DFT results

At the r2SCAN+rVV10 level, the etch step (*Si)(*SiH)2SiF + HCl(g) → (*Si)(*SiH)SiClF + *SiH2 (HCl breaking the Si-Si chain bond) on Si(110), with one H on each top Si atom (1.25 nm² cell) shows a Si-Cl distance at the transition state (a bond that the reaction forms) of 2.57 Å, a Si-H distance at the transition state (a bond that the reaction forms) of 1.69 Å, a scissile Cl–H bond length in the transition structure of 1.86 angstrom, a TS bond distance of the Si–Si bond cleaved in the reaction of 2.72 angstrom and a lower bound on the imaginary frequency of the transition state of 469 cm⁻¹.